{"compound": "Rb2Sr2TiNb2O10", "space_group": "Ccc2", "method": "DFT-r2SCAN", "density ρ [g/cm3]": 5.09, "decomposition energy (negative if stable) [meV atom⁻¹]": 1, "atomization energy per atom [eV atom⁻¹]": 6.04}
{"compound": "Bi6VO12", "space_group": "R-3", "system": "(0001) surface", "method": "DFT-r2SCAN", "remark": "perhaps lowered by a distortion", "E_surf [J m-2]": 0.2}